DFT results

With MACE-MPA-0 (machine-learned potential), we obtain for Y2AlCo2Ir in C2/m a bulk modulus of 119 GPa.
With PBEsol+DMFT, we obtain for tetragonal hafnium titanium niobium nitride (HfTi<sub>2</sub>NbN<sub>4</sub>) in P4mm, No. 99 a largest local d moment surviving at long times in the paramagnet of 0.113 μB and a maximum instantaneous local moment of a d shell of 1.602 μB.
Calculations on tetragonal silver zinc arsenide (Ag<sub>5</sub>ZnAs) in P4/mmm, No. 123 with hybrid DFT (HSE06) yield a volume of 18.7 Å^3/atom.
With hybrid DFT (HSE06), we obtain for a thin (110)-oriented layer of Ti-Fe-Ni compound Ti<sub>4</sub>FeNi (around 8 Å in thickness) a computed energy gap of 0.00 eV.
Calculations on a neutral Pt-on-Si antisite (site 3 of 3) in Y2Ir3PtSi4 in P-4m2 (30-atom cell, from the pure elements) with hybrid DFT (HSE06) (remark: doubtful: it includes the strain energy of another functional's geometry) yield a ΔE<sub>f</sub> of 2.21 eV.
With hybrid DFT (HSE06), we obtain for Sn substituting for In (SnIn) (site 1 of 4) in monoclinic indium gallium aluminum antimonide (In<sub>4</sub>GaAlSb<sub>6</sub>) in C2, No. 5 (x_Sn = 25%) a density of states within about 0.4 eV of the Fermi energy of 0.354 states/eV per atom.
With hybrid DFT (HSE06), we obtain for tetragonal cesium potassium vanadium nitride (CsK<sub>3</sub>V<sub>4</sub>N<sub>8</sub>) in P-4m2, No. 115 a formation energy from the elements of -0.83 eV/atom.
Calculations on monoclinic Mn-Ni compound Mn<sub>2</sub>Ni<sub>3</sub> in C2/m, No. 12 with DFT (PBEsol) yield an a-axis length of 4.237 Å, a unit-cell parameter b of 2.445 Å, a lattice constant c of 10.13 Å, a mass per unit volume of 9.135 g/cc, a mean nearest-neighbor separation of 2.423 Å and a mean Ni–neighbor distance (12 nearest neighbors) of 2.457 Å.
With mBEEF, we obtain for a neutral interstitial N atom (N<sub>i</sub>) in tetragonal Ba-Ga-Bi compound Ba<sub>2</sub>GaBi<sub>5</sub> in I4mm, No. 107 (32-atom supercell, referenced to the pure elements) (remark: doubtful: it includes the strain energy of another functional's geometry) a ΔE<sub>f</sub> of 1.03 eV.
Calculations on Sn substituting for Ti (site 2 of 2) in Ti4MnSe8 in R-3m (1 in 16) with hybrid DFT (HSE06) (remark: doubtful) yield a total spin magnetic moment of the cell of 26.34 μB.
Calculations on an ultrathin sheet of monoclinic hafnium tantalum titanium selenide (HfTaTi<sub>2</sub>Se<sub>8</sub>) in Cm, No. 8 (2-layer-thick film) with DFT (LDA) yield a workfunction of 5.38 eV.
With rev-vdW-DF2, we obtain for an ultrathin sheet of 2H-CdI<sub>2</sub> in P-3m1, No. 164 (3-layer-thick film) an ionization potential of 6.42 eV.
With DFT (r2SCAN), we obtain for a neutral Se monovacancy (VSe) (site 1 of 4) in a sheet of zirconium tantalum selenide (Zr<sub>3</sub>TaSe<sub>8</sub>) (supercell size: 36 atoms) a z<sub>max</sub> − z<sub>min</sub> of the atomic positions of 3.429 Å, an avg. 1NN radial relaxation around the defect (+ outward, − inward) of 0.405 Å and a largest host-atom relaxation distance of 0.493 Å.
With SCAN+rVV10, we obtain for a neutral Sb-on-Sn antisite (SbSn) in tetragonal strontium tin antimonide (Sr<sub>3</sub>Sn<sub>4</sub>Sb) in I4/mcm, No. 140 (supercell size: 32 atoms) a density of states within about 0.4 eV of the Fermi energy of 0.431 states/eV per atom.
Calculations on monoclinic Sr<sub>2</sub>Te<sub>3</sub>Se<sub>3</sub> in Cm, No. 8 with WC yield a directionally averaged hole effective mass (harmonic mean) of 0.260 m_0 and a median photon energy of the optical transitions of 2.427 eV.
With DFT (r2SCAN), we obtain for cubic Pu-Bi compound PuBi in Fm-3m, No. 225 (remark: not the ground state) a net magnetization of 2.53 μB/atom.
Calculations on the (110) surface of tetragonal Mn-Pd-Al compound MnPdAl<sub>2</sub> in P4/mmm, No. 123 (film 8.0 angstroms in thickness) with DFT (r2SCAN) yield a density of states within about 0.2 eV of the Fermi energy of 0.400 states/eV per atom, a spin polarization near the Fermi level of -37.09 % and a largest local spin magnetic moment μ<sub>spin</sub> of 3.405 μB.
Calculations on Cl substituting for S (ClS) (6-fold site) in cubic scandium zirconium sulfide (Sc<sub>6</sub>ZrS<sub>8</sub>) in Fm-3m, No. 225 (1 of 32 replaced) with hybrid DFT (HSE06) (remark: doubtful) yield a substitutional energy of 1.47 eV.
Calculations on Au substituting for Ni in BaNiO3 in P63mc (1 in 6) with DFT (PBEsol) yield an a-axis length of 5.605 Å, a lattice constant c of 4.933 Å, a mean dopant–neighbour distance over the 6 closest atoms of 2.002 Å and an atomic volume change ΔΩ/Ω<sub>0</sub> of 3.601 %.
With DFT (r2SCAN), we obtain for Co3Ag2PdSb6 in R-3 a computed energy gap of 0.00 eV.
With optB88-vdW, we obtain for the (101) surface of tetragonal Ti<sub>4</sub>SiBi<sub>2</sub> in I4/mcm, No. 140 (film 4.4 angstroms in thickness) a workfunction of 4.19 eV.
Calculations on a neutral Te-on-Se antisite (TeSe) (site 4 of 6) in monoclinic TiZrSe<sub>3</sub>Te in Pm, No. 6 (supercell size: 24 atoms) with r2SCAN+D3(BJ) yield a density of states within about 0.4 eV of the Fermi energy of 0.289 states/eV per atom.
With r2SCAN+rVV10, we obtain for the (10-10) surface of trigonal cobalt palladium antimonide (CoPdSb<sub>2</sub>) in P-3m1, No. 164 (film 17.1 angstroms in thickness) a surface energy per unit area of 1.17 J/m2.
Calculations on the (010) surface of orthorhombic Co-Cu compound Co<sub>3</sub>Cu<sub>4</sub> in Imm2, No. 44 (film 8.9 angstroms in thickness) with DFT (PBEsol) yield a workfunction of 4.78 eV.
Calculations on the (11-20) surface of SrRhZnIn in R3m (8.8 Å film) with hybrid DFT (HSE06) yield a workfunction of 3.39 eV.
With DFT (r2SCAN), we obtain for the (110) surface of tetragonal Nb-Rh-Pt compound Nb<sub>4</sub>RhPt<sub>3</sub> in P4/mmm, No. 123 (film 3.9 angstroms in thickness) a computed energy gap of 0.00 eV.
With DFT (r2SCAN), we obtain for tetragonal lanthanum gold aluminum silicide (La<sub>2</sub>Au<sub>4</sub>Al<sub>3</sub>Si) in P-4m2, No. 115 a density of states within about 0.4 eV of the Fermi energy of 0.460 states/eV per atom.
Calculations on monoclinic Hf<sub>4</sub>C<sub>2</sub>SO in C2/m, No. 12 with DFT (r2SCAN) yield a density of states within about 0.4 eV of the Fermi energy of 0.242 states/eV per atom.
With DFT (r2SCAN), we obtain for Ge substituting for P (GeP) (site 1 of 3) in monoclinic Al<sub>6</sub>Ga<sub>2</sub>N<sub>5</sub>P<sub>3</sub> in Cm, No. 8 (1 of 9 replaced) an a-axis length of 5.813 Å, a unit-cell parameter b of 3.357 Å, a lattice constant c of 22.89 Å, a mean dopant–neighbour distance over the 4 closest atoms of 2.314 Å and an atomic volume change ΔΩ/Ω<sub>0</sub> of 0.132 %.
Calculations on a neutral Ge monovacancy (VGe) (site 6 of 6) in orthorhombic SnSi<sub>2</sub>Ge<sub>3</sub> in Pmm2, No. 25 (24-atom supercell, referenced to the pure elements) with DFT (LDA) (remark: doubtful: it includes the strain energy of another functional's geometry) yield a ΔE<sub>f</sub> of 2.49 eV.
Calculations on scheelite-type VLuO<sub>4</sub> in I4<sub>1</sub>/a, No. 88 with DFT (PBEsol) yield an electron band mass of 2.07 m_0.
Calculations on tetragonal V-Pt-Zn compound V<sub>2</sub>Pt<sub>3</sub>Zn in P4/mmm, No. 123 with DFT (PBEsol) yield a bulk modulus of 241 GPa.